Calculated properties

r²SCAN+rVV10 gives one Ru atom on free-standing monolayer h-BN with a divacancy (where it lands) (remark: this method missed its lab check) an atom–sheet distance, measured from the sheet's mid-plane of 0.89 Å.
ωB97X-D3(BJ) gives gaseous Hf(NEtMe)4⁺ (doublet, cation of: tetrakis(ethylmethylamido)hafnium (TEMAH)) a Hirshfeld charge of the hafnium atom of 0.69 e, a least positive Hirshfeld charge on one ethylmethylamido ligand of -0.03 e, a most positive Hirshfeld charge on one ethylmethylamido ligand of 0.40 e, a Hirshfeld spin population on the Hf atom of 0.01, a lowest Hirshfeld spin population on one ethylmethylamido ligand of 0.01 and a highest Hirshfeld spin population on one ethylmethylamido ligand of 0.93.
transition-state theory on ωB97M-V//r²SCAN+rVV10 gives the reaction Hf(MeCp)2Me(OMe) → Hf(MeCp)2(OMe)* + Me* (Hf(MeCp)2Me(OMe) = methoxo(methyl)bis(methylcyclopentadienyl)hafnium) on a-Al2O3 slab with 7.2 surface OH per nm² (in-plane cell area 2.22 nm², pressure of the gas 10 Pa) (remark: r2SCAN+rVV10 missed its lab check on sticking probabilities; includes a rearrangement of the surface; one patch of a glass that a learned potential made; other bonds change too; the product can fall back, so it assumes a further step that takes 1 s; the slab has a lower form; with estimated vibrations) a lg(r_net / s⁻¹) per site, competing pathways excluded, T = 150 °C of -8.3, a lg(r_net / s⁻¹) per site, competing pathways excluded, T = 250 °C of -10.3, a lg(r_net / s⁻¹) per site, competing pathways excluded, T = 350 °C of -11.7 and a lg(r_net / s⁻¹) per site, competing pathways excluded, T = 450 °C of -12.6.
transition-state theory on r²SCAN+rVV10 predicts that the reaction Hf(MeCp)2Me(OMe) → C14H19HfO* + H* (by C-H scission; Hf(MeCp)2Me(OMe) = methoxo(methyl)bis(methylcyclopentadienyl)hafnium) at a full inhibitor layer of 3-hexyne (bound by hexyne → C6H9* + ½ H2; 3.2 per nm²), less one molecule per cell, on clean ruthenium (0001) surface (in-plane cell area 1.57 nm², pressure of the gas 10 Pa) (remark: not checked against measurements; with estimated vibrations) has an Arrhenius activation energy of the reaction from the adsorbed state at 250 °C of 0.66 eV, a log₁₀ of the Arrhenius prefactor for the surface reaction starting from the adsorbed state, in s⁻¹, at 250 °C of 10.5, a log k (base 10, k in s⁻¹) for the surface reaction from the adsorbed state at 250 °C of 4.1, a log k_b (base 10, backward reaction, s⁻¹) at 250 °C of 6.7 and a log10 of the reaction probability at 250 °C of -9.0.
r²SCAN+rVV10 predicts that AlN(0001) with NH2 on three of every four top Al atoms and NH3 on the fourth, with adsorbed SiH2I2 (associative (non-dissociative) adsorption at 1.00 nm⁻²) (remark: not checked against measurements; the slab has an unscreened polarization field) has an adsorption energy, negative when adsorption is favourable of -0.43 eV.
r²SCAN predicts that an O atom (bonded to 1 In and 2 Ga at 1.87 to 2.13 Å) in amorphous In-Ga-Zn oxide (In:Ga:Zn = 1:2:1) (defect-free, quenched sample 1) (remark: such values missed their lab check; a learned potential made the glass) has a ¹⁷O quadrupole coupling C_Q (eQV_zz/h) of 6.96 MHz and an asymmetry parameter η of the electric field gradient tensor of 0.12.
optB88-vdW//rev-vdW-DF2 predicts that Co(CH2CHCH)(CO)3* → Co(CO)3* + CH2CHCH* on Al/Co-terminated CoAl(110) (remark: this method puts whole depositions too far uphill; the program warned about an electronic state) has a surface reaction energy ΔE, each adsorbate in its own cell of -0.04 eV.
transition-state theory on HSE06//r²SCAN+rVV10 with r²SCAN+rVV10's prefactor gives a lone aluminum adatom on monolayer MoS2 (remark: the same calculation in r2SCAN+rVV10 missed its lab check on barriers; the program warned about an electronic state) an adatom hop rate per path along the easy diffusion direction at 25 °C of 1.7e+10 s⁻¹, an adatom hop rate per path along the easy diffusion direction at 100 °C of 5.3e+10 s⁻¹ and an adatom hop rate per path along the easy diffusion direction at 250 °C of 2e+11 s⁻¹.
RPBE + transition-state theory with a kT/h prefactor predicts that an interfacial Ge dangling bond (O₂Ge back-bonds) at the Ge(001)/GeO2 interface, structural model 2 (1.1 Å into the amorphous GeO2 from interface 1, total charge 0, reaction: Ge• + HF → Ge-F + H) (remark: one path at one site in one model; a route with other bond changes is lower; an end point may not be fully relaxed; more than one step, with one saddle converged; not checked against measurements) has a log10(k_rev/s⁻¹) with zero-point energy correction at 125 °C of 6.9 and a log10(k_rev/s⁻¹) with zero-point energy correction at 400 °C of 9.6.
ωB97M-V/SMD//B3LYP-D4 predicts that the first transition state in the aqueous oxidation of the Ge-Si bond of Ge(SiH3)2(OH)-SiH3 (a cluster model of SiGe) by peracetic acid (3 further explicit waters, etchant at 1 mol/L, multistep oxidation; at this point: Si-O forms) (remark: the vibrations don't confirm a saddle) has a bond order (Wiberg) of the Ge–Si linkage to the departing fragment of 0.96, a q_IAO(central Ge) of 0.27 e and a leaving Si atom charge (IAO) of 0.48 e.
r²SCAN+rVV10//rev-vdW-DF2 predicts that the formation of CH2* and CH* from CH2CH* on the Mo/N-terminated (001) facet of β-phase Mo2N (remark: the same calculation in rev-vdW-DF2 missed its lab check) has a transition-state energy relative to the adsorbed reactant of 0.80 eV.
ωB97X-D3(BJ) predicts that gaseous CHI2 (name: diiodomethyl radical) has a zero-point vibrational energy (ZPVE) of 0.369 eV.